Calculations on Al2SnI8 in C2/m with r2SCAN+rVV10 yield a ΔH_f of -0.7 eV atom⁻¹.
With r²SCAN, we obtain for Hf3Se in Cmcm, #63 a ΔH_f of -0.6 eV atom⁻¹.